First-principles data

With r2SCAN+rVV10//rev-vdW-DF2, we obtain for the reaction IrCp(CO)2* → IrCp(CO)* + CO* on Ir(211) precovered with 7.7 O per nm² (simulation cell of 1.82 nm² in the surface plane) (remark: the same calculation in rev-vdW-DF2 missed its lab check on clean surfaces' barriers; an adsorbed state may be short-lived) an activation energy (E_a) relative to the adsorbed reactant state of 0.02 eV.
Calculations on the reaction Rh(acac)(cod)* → Rh(cyclo[CH2CH2CHCHCH2CHCHCH])(acac)* + H* on Rh(211) precovered with 7.9 NH per nm² (1.78 nm² cell, acac: acetylacetonate, cod: 1,5-cyclooctadiene) with r2SCAN+rVV10//rev-vdW-DF2 (remark: the same calculation in rev-vdW-DF2 missed its lab check on clean surfaces' barriers; the surface itself rearranges; the slab's lower magnetic state isn't used) yield an activation energy (E_a) relative to the adsorbed reactant state of 1.33 eV.